- gas-phase reaction Ti(SiCl3)Cl3 → TiCl3 + SiCl3: PBE0-D3(BJ) Ti-Si distance to the leaving ligand in the reactant 2.553 Å, total Wiberg-Mayer bond order to the leaving ligand 0.77, relaxed force constant of the bond that breaks 128 N/m, Bader charge on the leaving ligand in the reactant -0.23 e, electronic dissociation energy to unrelaxed fragments 175 kJ/mol